formula; symmetry; system; theory; result
hexagonal GdNi2Zn3 (21-31); P6/mmm; -; DFT (r2SCAN); surface energy 1.54 J/m²
hexagonal Hf3Ti2Sb3 (0001); P63/mcm; -; DFT (r2SCAN); work function φ 3.51 eV
triclinic La2W2O9; -; -; G0W0 with spin-orbit coupling; calculated energy gap 4.85 eV
monoclinic Th2Ni5B4 (111); C2/m; spin-unpolarized; DFT (r2SCAN); work function φ 4.29 eV